Computed values

According to optB88-vdW//rev-vdW-DF2, Cu(CH₃C(CH₂)CH₃)(ads) → Cu(ads) + CH₃C(CH₂)CH₃(ads) on θ-CuAl₂(101) (Al/Cu-terminated) (remark: this method puts whole depositions too far uphill) has an energy change of the surface reaction, each species adsorbed on its own of 0.15 eV.
At the rev-vdW-DF2//r2SCAN+rVV10 level, the reaction O-Al(iBu)2* + H2O → O-Al(iBu)(OH)* + isobutane (co-reactant's ligand exchange; following O-H* + Al(iBu)3 → O-Al(iBu)2* + isobutane; the grafted Al is bonded to one O and one OH of the surface) on α-cristobalite SiO2(101) with 4.9 single silanols per nm² (1.63 nm² cell) (remark: not checked against measurements) shows a net energy change from isolated reactants to isolated products of -1.05 eV, a ΔE from infinitely separated reactants to infinitely separated products for the best of the sites tested of -1.80 eV, a pre-desorption reaction energy E_rxn (vs. separated reactants) of -1.36 eV and an energy change on desorption of the product molecule (adsorbed → gas) of 0.31 eV.
At the rev-vdW-DF2//r2SCAN+rVV10 level, the etch step OH(g) → OH (on its neighbour Si and a further Si), with the surface's Si-Si parted (the first reaction of OH• near the Si-Si back bond of (*Si)2Si(OH)2; once the site has reacted with 1 H2O) on Si(111) covered by 1 ML H (one per top Si atom) (1.15 nm² cell) (remark: not checked against measurements; its electronic state is in doubt) shows an energy of the product relative to the separated reactants of -2.00 eV.
At the RPBE//rev-vdW-DF2 level, O* + NH* → N* + OH* on Ir(100) (remark: not checked against measurements) shows an energy change of the surface reaction, each species adsorbed on its own of 0.18 eV.
According to optB88-vdW//rev-vdW-DF2, SiH₃CH₃* → CH₃* + SiH₃* on C54-TiSi₂(111) (Si-terminated) with 1.7 C₆H₆/nm² preadsorbed (1.82 nm² cell) (remark: not checked against measurements; an adsorbed state may be short-lived) has an energy change of the surface reaction, each species adsorbed on its own of 0.08 eV.
According to RPBE//rev-vdW-DF2, the reaction Al(C2H5)2Cl* → Al(C2H5)Cl* + C2H5* on Al-terminated Ni2Al3(10-11) (remark: this method puts whole depositions too far uphill) has an energy change of the surface reaction, each species adsorbed on its own of -0.41 eV.
According to rev-vdW-DF2, the decomposition of chemisorbed or physisorbed RuH₂(PF₃)₄ to surface-bound RuH(PF₃)₄ and H on Al/Ru-terminated RuAl(110) (remark: this method puts whole depositions too far uphill; a pose with a barely broken bond is lower) has an energy change of the surface reaction, each species adsorbed on its own of -2.06 eV.
According to optB88-vdW//rev-vdW-DF2, the reaction SiIOCH(CH₂N(CH₃)₂)(CH₃)* ⟶ SiOCH(CH₂N(CH₃)₂)(CH₃)* + I* on a NiSi(010) slab terminated by Ni and Si (cell axes ordered b < a < c) (remark: not checked against measurements) has an energy change of the surface reaction, each species adsorbed on its own of -0.12 eV.
According to r2SCAN+rVV10//rev-vdW-DF2, HBr* → Br* + H* bond scission on Si-terminated Mo₃Si (110) pre-covered with 7.4 Br nm⁻² (1.35 nm² cell) (remark: not checked against measurements) has an energy change of the surface reaction, each species adsorbed on its own of -0.17 eV.
According to r2SCAN+rVV10//rev-vdW-DF2, the Langmuir–Hinshelwood step cyclo[C(CO)CHCHCHCH](a) + O(a) → cyclo[C(CO)CCHCHCH](a) + OH(a) over Pt(111) (remark: not checked against measurements) has an energy change of the surface reaction, each species adsorbed on its own of 0.73 eV.
According to rev-vdW-DF2, the reaction Al(Cp)* → Al* + (Cp)* on Al-terminated D023-ZrAl3(110) (remark: this method puts whole depositions too far uphill) has an energy change of the surface reaction, each species adsorbed on its own of -0.04 eV.
According to r2SCAN+rVV10//rev-vdW-DF2, the reaction Ti(N(CH3)2)2(NH3)Cl2* → Ti(N(CH3)2)2(NH2)Cl2* + H* on N/Ti-terminated TiN(100) (remark: this method puts whole depositions too far uphill) has an energy change of the surface reaction, each species adsorbed on its own of 0.23 eV.
At the PBE0-D3(BJ) on r2SCAN+rVV10 geometries level, the reaction Zn-O + HCl → Zn-Cl + H-O of one molecule with one Zn-O bond in amorphous ZnSnO3 (lowest found in a search over such bonds) (remark: the same calculation in r2SCAN+rVV10 missed its lab check on reaction energies; a learned potential made the glass; the search is unsure in glasses with a metal; includes a lasting rearrangement of the glass) shows a reaction energy ΔE referenced to the isolated molecule and the bare glass, negative if favorable of -0.80 eV.
At the r2SCAN+rVV10//rev-vdW-DF2 level, the elementary step HCOOH* → COOH* + H* on N(CH₃)₂-covered Mo(110) with 2.7 preadsorbed N(CH₃)₂ per nm² (1.12 nm² cell) (remark: not checked against measurements) shows an energy change of the surface reaction, each species adsorbed on its own of -0.74 eV.
At the rev-vdW-DF2 level, the reaction Al(CH3)2Cl2* + Cu* → Al(CH3)Cl2* + Cu(CH3)* on Al/Cu-terminated η2-CuAl(001) (axes b < c < a) (remark: this method puts whole depositions too far uphill) shows an energy change of the surface reaction, each species adsorbed on its own of -0.63 eV.
According to PBE0-D3(BJ) on r2SCAN+rVV10 geometries, the reaction Ge-Se + H2 → Ge-H + H-Se of one molecule with one Ge-Se bond in GeSe with an amorphous structure (lowest found in a search over such bonds) (remark: the same calculation in r2SCAN+rVV10 missed its lab check on reaction energies; a learned potential made the glass) has a reaction energy ΔE referenced to the isolated molecule and the bare glass, negative if favorable of 0.05 eV.
According to RPBE//rev-vdW-DF2, the surface step MoCl₅* + SiI₃* → MoCl₄* + SiClI₃* at MoSi₂(110) in its tetragonal phase with mixed Mo/Si termination (remark: this method puts whole depositions too far uphill) has an energy change of the surface reaction, each species adsorbed on its own of 0.05 eV.
According to rev-vdW-DF2 on r2SCAN+rVV10 geometries, the reaction La-O + H2 → La-H + H-O of one molecule with one La-O bond in LaAlO₃ with an amorphous structure (at one 2.5 Å bond picked as typical, with the attacked La bonded to 8 O, and the leaving O to 1 Al and 3 La at angles of 92°, 98° and 104° to the bond) (remark: the same calculation in r2SCAN+rVV10 missed its lab check on reaction energies; a learned potential made the glass; other bonds change too; the search is unsure in glasses with a metal; includes a lasting rearrangement of the glass) has a reaction energy ΔE referenced to the isolated molecule and the bare glass, negative if favorable of 1.60 eV.
At the RPBE//rev-vdW-DF2 level, the elementary step CH₃CHCH₂* + * → CH₂CHCH₂* + H* on Rh(100) (remark: not checked against measurements) shows an energy change of the surface reaction, each species adsorbed on its own of -0.22 eV.
According to r2SCAN+rVV10//rev-vdW-DF2, decomposition of AlH(CH₃)₂* to Al(CH₃)₂* + H* on Al/Ni-terminated NiAl(110) preloaded with 3.0 (EtCp)/nm² (1.64 nm² cell) (remark: this method puts whole depositions too far uphill) has an energy change of the surface reaction, each species adsorbed on its own of 0.05 eV.
According to optB88-vdW//rev-vdW-DF2, the reaction SiH3CH3* → CH3* + SiH3* on Si-terminated IrSi(011) (axes b < a < c) precovered with 8.9 CH3 per nm² (1.57 nm² cell) (remark: not checked against measurements; the layer rearranges into a lower form than its reference; the layer has a lower arrangement that the search missed) has an energy change of the surface reaction, each species adsorbed on its own of 0.54 eV.
At the r2SCAN+rVV10 level, the etch step *OH + *OH → *O + H2O(g) (H2O forming from OH and a neighbouring OH; once the site has reacted with 2 HBr) on bare IrO2(110) (1.20 nm² cell) (remark: not checked against measurements; the initial surface may have a lower form) shows an energy of reaction to the adsorbed products, desorption energy not included of 1.48 eV.
At the r2SCAN+rVV10//rev-vdW-DF2 level, oxygen transfer to the surface (CO₂* → CO* + O*) on tetragonal WSi₂(112) with Si termination and an initial O adatom density of 12.9 nm⁻² (1.24 nm² cell) (remark: not checked against measurements; the surface itself rearranges; the layer rearranges into a higher form than its reference, and a lower one may exist; may include a further rebuilding of the surface) shows an energy change of the surface reaction, each species adsorbed on its own of -0.58 eV.
At the rev-vdW-DF2 level, the reaction cyclo[CH2CH2CH2CH2CH2CH]* → cyclo[CH2CH2CH2CH2CHCH]* + H* on Si/Ti-terminated Ti5Si3(0001) (remark: not checked against measurements; the program warned about an electronic state) shows an energy change of the surface reaction, each species adsorbed on its own of -0.72 eV.